Q: What does r²SCAN+rVV10 give for vacancy-compensated Y-doped Pca2₁ HfO$_{2}$, Y on 6.25% of cation sites and vacancies on 1.56% of O sites (film orientation (111), biaxial strain -3%, alloy model: one Hf$_{30}$Y$_{2}$O$_{63}$ SQS, domain state: single, tensor axes: 1 = long axis, 3 = P direction from the fluorite reference) (remark: not checked against measurements)?
A: The elastic constant C11 is 445 GPa, the elastic constant C22 is 419 GPa, the elastic constant C33 is 404 GPa, the elastic constant C23 is 146 GPa, the elastic constant C13 is 157 GPa and the elastic constant C12 is 195 GPa.

Task: estimate the LDA result for w-ZnO:Be with Be at 4.17% of cation sites (no applied stress, one SQS realization with cell contents Zn$_{46}$Be$_{2}$O$_{48}$, uniformly poled (one domain)) (remark: not checked against measurements).
Answer: elastic constant C11 225 GPa, elastic constant C12 138 GPa, elastic constant C13 123 GPa, elastic constant C33 246 GPa and elastic constant C44 40 GPa

Task: estimate the r²SCAN+rVV10 result for wurtzite AlN co-doped with Ca (8.33% of cation sites) and Zr (8.33% of cation sites) (single-domain (0001) epitaxial film, -1% biaxial strain, alloy modeled by one Al$_{40}$Ca$_{4}$Zr$_{4}$N$_{48}$ SQS) (remark: not checked against measurements).
Answer: elastic constant C11 339 GPa, elastic constant C12 149 GPa, elastic constant C13 120 GPa, elastic constant C33 312 GPa and elastic constant C44 94 GPa

Q: What does LDA give for wurtzite GaN co-doped with Mg (8.33% of cation sites) and Hf (8.33% of cation sites) (single-domain (0001) epitaxial film, -2% biaxial strain, alloy modeled by one Ga$_{40}$Mg$_{4}$Hf$_{4}$N$_{48}$ SQS) (remark: not checked against measurements)?
A: The elastic constant C11 is 351 GPa, the elastic constant C12 is 164 GPa, the elastic constant C13 is 120 GPa, the elastic constant C33 is 367 GPa and the elastic constant C44 is 78 GPa.

Q: What does LDA give for polar orthorhombic (Pca21) HfO2 with Ba on 3.12% of the cation sites and compensating vacancies on 1.56% of the O sites ((001) film at -1% biaxial strain, one quasi-random Hf31BaO63 cell, single domain, axis 1 the long one and 3 along the polarization as counted from fluorite) (remark: not checked against measurements)?
A: The elastic constant C11 is 437 GPa, the elastic constant C22 is 382 GPa, the elastic constant C33 is 391 GPa, the elastic constant C23 is 135 GPa, the elastic constant C13 is 139 GPa and the elastic constant C12 is 180 GPa.

Task: estimate the r²SCAN result for wurtzite AlN co-doped with B (12.5% of cation sites) and La (12.5% of cation sites) (no applied stress, one SQS realization with cell contents Al$_{36}$B$_{6}$La$_{6}$N$_{48}$, uniformly poled (one domain)) (remark: not checked against measurements).
Answer: elastic constant C11 230 GPa, elastic constant C12 100 GPa, elastic constant C13 108 GPa, elastic constant C33 286 GPa and elastic constant C44 80 GPa

Task: estimate the GGA-PBEsol result for vacancy-compensated Gd-doped Pca2₁ Hf$_{0.5}$Zr$_{0.5}$O$_{2}$, Gd on 6.25% of cation sites and vacancies on 1.56% of O sites (film orientation (001), biaxial strain -2%, alloy model: one Hf$_{15}$Zr$_{15}$Gd$_{2}$O$_{63}$ SQS, domain state: single, tensor axes: 1 = long axis, 3 = P direction from the fluorite reference) (remark: not checked against measurements).
Answer: elastic constant C11 415 GPa, elastic constant C22 373 GPa, elastic constant C33 393 GPa, elastic constant C23 141 GPa, elastic constant C13 139 GPa and elastic constant C12 189 GPa

Task: estimate the GGA-PBEsol result for vacancy-compensated La-doped Pca2₁ Hf$_{0.5}$Zr$_{0.5}$O$_{2}$, La on 6.25% of cation sites and vacancies on 1.56% of O sites (film orientation (001), biaxial strain +3%, alloy model: one Hf$_{15}$Zr$_{15}$La$_{2}$O$_{63}$ SQS, domain state: single, tensor axes: 1 = long axis, 3 = P direction from the fluorite reference) (remark: not checked against measurements).
Answer: elastic constant C11 86 GPa, elastic constant C22 291 GPa, elastic constant C33 295 GPa, elastic constant C23 84 GPa, elastic constant C13 26 GPa and elastic constant C12 2 GPa

Q: What does r²SCAN give for vacancy-compensated Sr-doped Pca2₁ ZrO$_{2}$, Sr on 6.25% of cation sites and vacancies on 3.12% of O sites (film orientation (001), biaxial strain -2%, alloy model: one Zr$_{30}$Sr$_{2}$O$_{62}$ SQS, domain state: single, tensor axes: 1 = long axis, 3 = P direction from the fluorite reference) (remark: not checked against measurements)?
A: The elastic constant C11 is 380 GPa, the elastic constant C22 is 331 GPa, the elastic constant C33 is 367 GPa, the elastic constant C23 is 129 GPa, the elastic constant C13 is 125 GPa and the elastic constant C12 is 168 GPa.

Q: What does GGA-PBEsol give for wurtzite AlN doped with Zn on 18.8% of cation sites and charge-compensated by vacancies on 6.25% of the N sites (no applied stress, one SQS realization with cell contents Al$_{39}$Zn$_{9}$N$_{45}$, uniformly poled (one domain)) (remark: not checked against measurements)?
A: The elastic constant C11 is 298 GPa, the elastic constant C12 is 117 GPa, the elastic constant C13 is 97 GPa, the elastic constant C33 is 283 GPa and the elastic constant C44 is 85 GPa.

Task: estimate the r²SCAN result for polar orthorhombic (Pca21) ZrO2 with Si on 6.25% of the cation sites ((001) film at -3% biaxial strain, one quasi-random Zr30Si2O64 cell, single domain, axis 1 the long one and 3 along the polarization as counted from fluorite) (remark: not checked against measurements).
Answer: elastic constant C11 425 GPa, elastic constant C22 352 GPa, elastic constant C33 342 GPa, elastic constant C23 147 GPa, elastic constant C13 126 GPa and elastic constant C12 190 GPa

Task: estimate the r²SCAN+rVV10 result for wurtzite AlN with Ca on 16.7% of the cation sites and Ti on 16.7% of the cation sites ((0001) film at +1% biaxial strain, one quasi-random Al32Ca8Ti8N48 cell, single domain) (remark: not checked against measurements).
Answer: elastic constant C11 279 GPa, elastic constant C12 127 GPa, elastic constant C13 111 GPa, elastic constant C33 224 GPa and elastic constant C44 90 GPa

Task: estimate the r²SCAN result for 25% Zr-substituted polar orthorhombic HfO$_{2}$ (Pca21) with layer-by-layer dopant filling of adjacent cation planes normal to b (zero external stress, Hf$_{24}$Zr$_{8}$O$_{64}$ periodic cell, one domain, index 1 for the long axis and 3 for the polar axis, pointing along P relative to fluorite) (remark: not checked against measurements).
Answer: elastic constant C11 382 GPa, elastic constant C22 411 GPa, elastic constant C33 403 GPa, elastic constant C23 132 GPa, elastic constant C13 110 GPa and elastic constant C12 146 GPa

Task: estimate the r²SCAN+rVV10 result for wurtzite GaN with Sc on 33.3% of the cation sites (stress-free, one quasi-random Ga32Sc16N48 cell, single domain) (remark: not checked against measurements).
Answer: elastic constant C11 287 GPa, elastic constant C12 143 GPa, elastic constant C13 125 GPa, elastic constant C33 234 GPa and elastic constant C44 78 GPa

Q: What does r²SCAN give for cerium-doped HfO$_{2}$ in the polar Pca2_1 phase, Ce on 37.5% of cation sites (at zero stress, single quasirandom Hf$_{20}$Ce$_{12}$O$_{64}$ supercell without domain walls, tensor axes: 1 long axis, 3 along P (P = 0 in fluorite)) (remark: not checked against measurements; the polar phase is strongly distorted)?
A: The elastic constant C11 is 283 GPa, the elastic constant C22 is 374 GPa, the elastic constant C33 is 380 GPa, the elastic constant C23 is 141 GPa, the elastic constant C13 is 103 GPa and the elastic constant C12 is 118 GPa.

Q: What does GGA-PBEsol give for Pca2₁ ZrO$_{2}$ with 6.25% Gd on cation sites and 3.12% F on anion sites (at zero stress, single quasirandom Zr$_{30}$Gd$_{2}$O$_{62}$F$_{2}$ supercell without domain walls, tensor axes: 1 long axis, 3 along P (P = 0 in fluorite)) (remark: not checked against measurements)?
A: The elastic constant C11 is 345 GPa, the elastic constant C22 is 365 GPa, the elastic constant C33 is 358 GPa, the elastic constant C23 is 126 GPa, the elastic constant C13 is 111 GPa and the elastic constant C12 is 141 GPa.

Task: estimate the r²SCAN result for polar orthorhombic Hf$_{0.5}$Zr$_{0.5}$O$_{2}$ whose cation sites are 6.25% La and 6.25% Sc, with 3.12% of the O sites vacant to compensate (at zero stress, single quasirandom Hf$_{14}$Zr$_{14}$La$_{2}$Sc$_{2}$O$_{62}$ supercell without domain walls, tensor axes: 1 long axis, 3 along P (P = 0 in fluorite)) (remark: not checked against measurements; the polar phase is strongly distorted).
Answer: elastic constant C11 301 GPa, elastic constant C22 384 GPa, elastic constant C33 384 GPa, elastic constant C23 131 GPa, elastic constant C13 106 GPa and elastic constant C12 124 GPa

Q: What does GGA-PBEsol give for boron-doped wurtzite AlN (25% of cation sites) with dopants filling consecutive basal planes in turn (no external stress, supercell composition Al$_{36}$B$_{12}$N$_{48}$, one polar domain) (remark: not checked against measurements)?
A: The elastic constant C11 is 330 GPa, the elastic constant C12 is 112 GPa, the elastic constant C13 is 114 GPa, the elastic constant C33 is 388 GPa and the elastic constant C44 is 103 GPa.

Q: What does r²SCAN give for w-ZnO:Mg with Mg at 58.3% of cation sites (no applied stress, one SQS realization with cell contents Mg$_{28}$Zn$_{20}$O$_{48}$, uniformly poled (one domain)) (remark: not checked against measurements)?
A: The elastic constant C11 is 205 GPa, the elastic constant C12 is 113 GPa, the elastic constant C13 is 101 GPa, the elastic constant C33 is 175 GPa and the elastic constant C44 is 49 GPa.

Task: estimate the GGA-PBEsol result for w-AlN:In with In at 16.7% of cation sites (single-domain (0001) epitaxial film, +3% biaxial strain, alloy modeled by one Al$_{40}$In$_{8}$N$_{48}$ SQS) (remark: not checked against measurements).
Answer: elastic constant C11 295 GPa, elastic constant C12 93 GPa, elastic constant C13 99 GPa, elastic constant C33 262 GPa and elastic constant C44 103 GPa

Q: What does LDA give for wurtzite GaN doped with Mg on 6.25% of cation sites and charge-compensated by vacancies on 2.08% of the N sites (no applied stress, one SQS realization with cell contents Ga$_{45}$Mg$_{3}$N$_{47}$, uniformly poled (one domain)) (remark: not checked against measurements)?
A: The elastic constant C11 is 329 GPa, the elastic constant C12 is 129 GPa, the elastic constant C13 is 97 GPa, the elastic constant C33 is 369 GPa and the elastic constant C44 is 86 GPa.

Q: What does r²SCAN give for wurtzite GaN co-doped with Ca (8.33% of cation sites) and Zr (8.33% of cation sites) (single-domain (0001) epitaxial film, -2% biaxial strain, alloy modeled by one Ga$_{40}$Ca$_{4}$Zr$_{4}$N$_{48}$ SQS) (remark: not checked against measurements)?
A: The elastic constant C11 is 317 GPa, the elastic constant C12 is 151 GPa, the elastic constant C13 is 114 GPa, the elastic constant C33 is 331 GPa and the elastic constant C44 is 72 GPa.

Q: What does GGA-PBEsol give for wurtzite AlN with Mg on 8.33% of the cation sites and O on 8.33% of the anion sites (stress-free, one quasi-random Al44Mg4N44O4 cell, single domain) (remark: not checked against measurements)?
A: The elastic constant C11 is 352 GPa, the elastic constant C12 is 132 GPa, the elastic constant C13 is 107 GPa, the elastic constant C33 is 319 GPa and the elastic constant C44 is 104 GPa.

Q: What does GGA-PBEsol give for vacancy-compensated Sc-doped Pca2₁ HfO$_{2}$, Sc on 6.25% of cation sites and vacancies on 1.56% of O sites (film orientation (001), biaxial strain -1%, alloy model: one Hf$_{30}$Sc$_{2}$O$_{63}$ SQS, domain state: single, tensor axes: 1 = long axis, 3 = P direction from the fluorite reference) (remark: not checked against measurements)?
A: The elastic constant C11 is 413 GPa, the elastic constant C22 is 394 GPa, the elastic constant C33 is 404 GPa, the elastic constant C23 is 140 GPa, the elastic constant C13 is 131 GPa and the elastic constant C12 is 174 GPa.